Calculated properties

Crystal	System	Method	Remark	Result
O_i in W(001)/o-Hf₀.₅Zr₀.₅O₂/W(001)	d = 1.6 Å from the electrode's outermost plane, interface 2, 7.5×10¹³ cm^-2	LAK	one site in one model; not checked against measurements	E_f(E_F,electrode) relative to molecular O₂ -4.91 eV
F substituting for O in a TiN(111)/monoclinic HfO₂(001)/TiN(111) stack	2.2 Å from the outermost atomic plane of the electrode at interface 1, coordinated by 2 Hf and 1 Ti, 6.3×10¹³ cm⁻²	r2SCAN meta-GGA	one site in one model; not checked against measurements	formation energy at the metal gate Fermi level, chemical potentials from F₂ and O₂ molecules 0.73 eV
interstitial O in a stack of monoclinic HfO2(010) between W(110) electrodes with 5.6 more O per nm²	sheet concentration of 9.4×10¹³ cm⁻² in monoclinic-phase HfO₂, located 9.7 Å from the electrode's outer atomic plane at interface 1	HSE06 hybrid DFT	one site in one model; includes a wider rearrangement of the stack; a lone defect's would differ; only one void was searched; not checked against measurements	E_f(E_F,electrode) relative to molecular O₂ -1.05 eV
O on N's site in a stack of monoclinic ZrO2(010) between TiN(001) electrodes with 5.5 more O per nm²	electrode plane in contact with the oxide, interface 1, first shell of 5 Ti, defect coverage 9.2×10¹³ cm⁻²	r2SCAN meta-GGA	one site in one model; not checked against measurements	formation energy at the metal gate Fermi level, chemical potentials from O₂ and N₂ molecules -2.53 eV
O vacancy in Mo(110)/a-Al₂O₃/Mo(110) with Δn_O = +6.2 nm⁻²	1.2 Å from the outermost atomic plane of the electrode at interface 2, coordinated by 1 Al and 3 Mo, 8.9×10¹³ cm⁻²	HSE06 hybrid DFT	one site in one model; not checked against measurements	E_f(E_F,electrode) relative to molecular O₂ 3.93 eV; O scavenging energy, site to electrode interstitial (negative if favorable) 3.24 eV; ΔE_seg of O from this site to the nearer interface (negative = favourable) 0.03 eV
Si on Al's site in a stack of amorphous Al₂O₃ between TiN(001) electrodes with 5.2 more O per nm²	2.2 Å from the outermost atomic plane of the electrode at interface 1, coordinated by 1 N and 5 O, 8.6×10¹³ cm⁻²	DFT (PBEsol)	one site in one model; not checked against measurements	formation energy at the electrode's Fermi level (against Si and fcc Al) 1.05 eV
Ti vacancy in a stack of orthorhombic Hf0.5Zr0.5O2 between TiN(111) electrodes with 5.6 more O per nm²	electrode surface layer at interface 1, local coordination 3×N + 3×O, areal concentration 6.3×10¹³ cm⁻²	DFT (PBEsol)	one site in one model; not checked against measurements	formation energy at the electrode's Fermi level (against hcp Ti) 1.92 eV
La on Si's site in a stack of amorphous SiO2 between TiN(001) electrodes with 1.7 more O per nm²	2.9 Å from the electrode's outer plane at interface 1, at a site bonded to 1 N + 3 O, 8.6×10¹³ per cm²	DFT (PBEsol)	one site in one model; the defect moves or rebonds away from this site; not checked against measurements	formation energy at the electrode's Fermi level (against double hcp La and Si) -1.61 eV
Si on Hf's site in a stack of monoclinic HfO₂(001) between Ti₃AlC(001) electrodes	interface 1, 2.9 Å from the electrode's outer plane, site bound to 6 O, 7.5×10¹³ /cm²	HSE06 hybrid DFT	one site in one model; run without spin; a hybrid's energy for a metal is a doubtful reference; not checked against measurements	formation energy E_f with E_F set by the electrode (Si and hcp Hf references) 2.92 eV
interstitial O in a stack of monoclinic HfO2(010) between Mo(110) electrodes	1.4 Å from the electrode's outer plane at interface 2, 9.4×10¹³ per cm²	DFT (PBEsol)	one site in one model; not checked against measurements	E_f(E_F,electrode) relative to molecular O₂ -4.64 eV
an N vacancy in a stack of monoclinic HfO2(001) between TaN(001) electrodes	4.2 Å inside the electrode from interface 1, at a site bonded to 6 Ta, 7.5×10¹³ per cm²	DFT (PBEsol)	one site in one model; not checked against measurements	E_f(E_F,electrode) relative to molecular N₂ 1.71 eV
O vacancy in W(110)/a-SiO₂/W(110) with Δn_O = +1.8 nm⁻²	1.7 Å from the outermost atomic plane of the electrode at interface 1, coordinated by 1 Si and 2 W, 8.8×10¹³ cm⁻²	HSE06 hybrid DFT	one site in one model; not checked against measurements	E_f(E_F,electrode) relative to molecular O₂ 3.73 eV; O scavenging energy, site to electrode interstitial (negative if favorable) 4.60 eV; ΔE_seg of O from this site to the nearer interface (negative = favourable) -0.28 eV
O vacancy in a stack of monoclinic HfO₂(010) sandwiched between Pt(111) electrodes	monoclinic HfO₂ region, 4.1 Å away from the last atomic plane of the electrode at interface 1, bonded to 3×Hf, 9.4×10¹³ cm⁻²	HSE06 hybrid DFT	one site in one model; the defect moves or rebonds away from this site; includes another atom's leaving its site; run without spin; not checked against measurements	E_f(E_F,electrode) relative to molecular O₂ 2.35 eV; O scavenging energy, site to electrode interstitial (negative if favorable) 3.51 eV; ΔE_seg of O from this site to the nearer interface (negative = favourable) 0.15 eV
Si on Ru's site in a stack of amorphous SiO2 between Ru(0001) electrodes with 1.1 more O per nm²	in the electrode's outer plane at interface 1, at a site bonded to 1 O + 9 Ru, 10.5×10¹³ per cm²	LAK	one site in one model; not checked against measurements	formation energy E_f with E_F set by the electrode (Si and hcp Ru references) -1.04 eV
interstitial oxygen in a stack of amorphous SiO₂ sandwiched between TaN(001) electrodes with 4.0 more O atoms per nm²	d = 2.0 Å from the electrode's outermost plane, interface 1, 8.0×10¹³ cm^-2	r2SCAN meta-GGA	one site in one model; includes a wider rearrangement of the stack; not checked against measurements	E_f(E_F,electrode) relative to molecular O₂ -3.70 eV
extra O atom at an interstitial site in a stack of amorphous Al₂O₃ between TaN(001) electrodes	d = 1.9 Å from the electrode's outermost plane, interface 1, 8.0×10¹³ cm^-2	LAK	one site in one model; not checked against measurements	E_f(E_F,electrode) relative to molecular O₂ -5.40 eV